First-principles data

## Cd4SSeTe2 (space group R3m, #160)
PET-OMAD-S (machine-learned potential) results
B_0: 46 GPa

## LiF (lithium fluoride) (space group Fm-3m, #225)
DFT-LDA results
B_0: 87 GPa
lab value: bulk modulus 65 GPa